Simulation summary

At the DD-r2SCANH level, MoSCl3 (P-1, triclinic) shows a calculated largest gap near EF of 2.918 eV, a calculated energy separation between the highest filled and lowest empty states of 2.918 eV and a maximum local spin moment of 0.908 μB.
At the SevenNet-0 (machine-learned potential) level, Ti substituting for Y (site 1 of 2) in hexagonal YGaO3 (P63cm) (1 in 6) shows a ΔE_sub of 1.95 eV.
At the HSE06 level, a P_As⁰ center (site 2 of 4) in In6NPAs4 (C2, monoclinic) (36-atom cell, from the pure elements) (remark: doubtful: it includes the strain energy of another functional's geometry) shows a formation energy E_f of 0.07 eV.
According to r2SCAN+D3(BJ), ZrSn2S5Se (Cm, monoclinic) has a volume per atom of 23.7 A^3/atom.
At the HSE06 level, Sr2PtAuAl12 (I4/mmm, tetragonal) shows a volume per atom of 20.2 A^3/atom.
At the r2SCAN+D3(BJ) level, a V_C⁰ center (site 2 of 2) in germanium carbide (P2/m, monoclinic) (32-atom cell, Ge-rich) (remark: doubtful) shows a formation energy E_f of 3.08 eV.
According to optPBE-vdW, a V_S⁰ center (site 6 of 6) in Cd4Zn3S6Se (R3m, rhombohedral) (42-atom cell, from the pure elements) (remark: doubtful: it includes the strain energy of another functional's geometry) has a formation energy E_f of 2.29 eV.
At the PBEsol level, a V_Cd⁰ center (next to 4 Te) in PbCd2STe2 (P3m1, trigonal) (24-atom cell, from the pure elements) shows a formation energy E_f of 2.26 eV.
According to LDA, Co3Cu (Pmmn) has an electronic DOS in a window of about ±0.4 eV centered on the Fermi energy of 1.159 states/eV per atom, a near-EF spin polarization of -66.44 % and a maximum local spin moment of 1.590 μB.
At the HSE06 level, Cr3CN (110) (Cmcm, orthorhombic) (5.3 Å film) shows an electronic DOS in a window of about ±0.2 eV centered on the Fermi energy of 0.421 states/eV per atom.
According to PBEsol+DMFT, Pd2NiSb6 (P-31m) has a maximum long-time d-shell magnetic moment in the paramagnetic phase of 0.054 μB, a largest unscreened (instantaneous) d-shell local moment of 0.967 μB and a mass enhancement m*/m of 1.049.
According to vdW-DF2, Y4InSnC2 (P-6m2, hexagonal) has an electronic DOS in a window of about ±0.2 eV centered on the Fermi energy of 0.549 states/eV per atom.
According to r2SCAN+rVV10, a Ba_i⁰ center in Ba2ScZrO6 (Fm-3m, cubic) (30-atom cell) has an electronic DOS in a window of about ±0.4 eV centered on the Fermi energy of 0.569 states/eV per atom.
According to r2SCAN, SnSi2N4 (Pm, monoclinic) has an electron band mass of 0.39 m₀.
According to PBEsol, an In_Ti center in TiCoSi (P-62m, hexagonal) (1 in 9) (remark: doubtful: the average over energy may be far from the value at the Fermi level itself, and can even change the other way) has an electronic DOS in a window of about ±0.4 eV centered on the Fermi energy of 0.725 states/eV per atom.
At the PBEsol level, Co2NiAg (110) (P4mm, tetragonal) (7.3 Å film) shows an avg. NN distance rNN of 2.395 Å, a slab thickness between the outermost nuclei of 6.058 Å and a shortest interatomic distance of 2.270 Å.
At the HSE06 level, Ga3As2Sb (P-4m2, tetragonal) shows a calculated largest gap near EF of 0.783 eV and a calculated energy separation between the highest filled and lowest empty states of 0.783 eV.
At the LDA level, a Cd_In center (site 1 of 2) in In2AlAs3 (P63mc, hexagonal) (1 in 16) shows a calculated energy separation between the highest filled and lowest empty states of 0.000 eV.
At the PBEsol level, ZnCdMnNbO6 (P1, triclinic) shows a hole effective mass mh* harmonically averaged over directions of 1.324 m₀, a Voigt–Reuss–Hill shear modulus of 62.26 GPa, a VRH-averaged elastic modulus E of 162.5 GPa, a largest normal-mode wavenumber at the simulation cell's Brillouin-zone center of 750.8 cm⁻¹, a maximum local spin moment of 3.223 μB and a ΔE_mix vs. P1 Zn2MnNbO6 and P1 Cd2MnNbO6 of 12.76 meV atom⁻¹.
According to HSEsol, Ga2In2P3As (Cmm2) has a volume per atom of 22.9 A^3/atom.
At the r2SCAN level, a Pb_In center (site 2 of 2) in In3GaAs2Sb2 (C2, monoclinic) (1 in 12) shows a cell parameter a of 13.84 Å, a unit-cell parameter b of 6.270 Å, a length of lattice vector c of 6.267 Å, an average nearest-neighbor distance at the 4-coordinate dopant site of 2.885 Å and a ΔV/V (per-atom volumes) of 1.403 %.
At the vdW-DF-C09 level, Ti3InS6 (P-3m1, trigonal) shows an electronic DOS in a window of about ±0.4 eV centered on the Fermi energy of 0.383 states/eV per atom.
According to HSE06, Pb5S2Se3 (100) (Immm, orthorhombic) (8.5 Å film) has an avg. NN distance rNN of 2.785 Å, a slab thickness between the outermost nuclei of 6.523 Å and a shortest interatomic distance of 2.717 Å.
In the lab, In2Te (phase not stated) shows a formation enthalpy of -19 kcal/mol (298 K). At the LDA level, In2Te (Cmcm) (remark: doubtful: it includes the strain energy of another functional's geometry) shows an E_form of -0.17 eV atom⁻¹.
At the r2SCAN level, a Si_Al center in MgPt9Al2 (P4/mmm, tetragonal) (1 in 8) shows an electronic DOS in a window of about ±0.4 eV centered on the Fermi energy of 0.605 states/eV per atom.
As measured, bulk PtCu3 (ordered L1_2, Pm-3m) has a band gap of 0 eV (metallic, no gap). According to PBEsol, PtCu3 (111) (Pm-3m, cubic) (8.5 Å film) has a calculated band gap of 0.00 eV.
At the mBEEF level, HfTiTa2Ge2 (I4mm, tetragonal) (remark: doubtful: it includes the strain energy of another functional's geometry) shows an E_form of -0.54 eV atom⁻¹.
At the r2SCAN level, Ge3C (11-20) (R-3m, rhombohedral) (3.6 Å film) shows a calculated minimum direct band gap of 0.274 eV.
According to r2SCAN, In3Ga3N3PAs2 (P1) has a crystal density of 5.770 g/cm^3, an avg. NN distance rNN of 2.170 Å, a cell parameter a of 6.246 Å, a unit-cell parameter b of 6.426 Å, a length of lattice vector c of 6.427 Å and a mean nearest-neighbour (NN) separation for indium of 2.243 Å.
At the rMS-RPBEl level, V2MnMo (P4/mmm, tetragonal) shows a calculated band gap of 0.00 eV.
According to HSE06, a Zn_Ni center in PtNiCu2 (I4/mmm, tetragonal) (1 in 8) has a ΔE_sub of -1.30 eV.
According to r2SCAN, a V_Co⁰ center (site 11 of 11) in Co11Pd3Ni2 (Pm, monoclinic) (32-atom cell) has an electronic DOS in a window of about ±0.4 eV centered on the Fermi energy of 0.816 states/eV per atom, a near-EF spin polarization of -68.16 %, a net spin magnetisation per cell of 44.67 μB and a maximum local spin moment of 2.079 μB.